hybrid DFT (HSE06) predicts that the (11-20) surface of HgIn4As4Se (space group R3m) (4.3 Å film) has an electron affinity χ of 3.39 eV.
HSEsol predicts that a (010)-oriented surface of orthorhombic Cd$_{2}$HgS$_{2}$Se (space group Imm2, no. 44) (8.4 Å thick film) has an electron affinity χ of 4.33 eV.